Formula; Symmetry; Case; Method; D(E) averaged from about 0.2 eV below to about 0.2 eV above EF [states/eV per atom]
NbWSe2S2; P3m1, #156; -; LDA; 0.469
AuPdIn; P63/mmc, #194; same cell size and shape as AuCuIn; PBE; 0.312